[r²SCAN] Y2RuSi2 in P4/mbm: λ_dip (reflectance) = 600 nm, reflectance R(λ_dip) = 42 %
[r²SCAN] CaLa2N2 in Immm: λ_dip (reflectance) = 560 nm, reflectance R(λ_dip) = 16 %
[r²SCAN] η2-CuAl: λ_dip (reflectance) = 620 nm, reflectance R(λ_dip) = 50 %
[r²SCAN] CrCoNiGa in F-43m: λ_dip (reflectance) = 410 nm, reflectance R(λ_dip) = 42 %
[r²SCAN] ordered Hf0.5Ti0.5Mn in Fm-3m: λ_dip (reflectance) = 630 nm, reflectance R(λ_dip) = 34 %
[r²SCAN] Rb2Na(CO3)2 in R-3m: λ_dip (reflectance) = 560 nm, reflectance R(λ_dip) = 1 %
[r²SCAN] LaNbMnGe2 in I-4m2: λ_dip (reflectance) = 670 nm, reflectance R(λ_dip) = 46 %
[r²SCAN] LiRh2Si2 in P4/mbm: λ_dip (reflectance) = 630 nm, reflectance R(λ_dip) = 42 %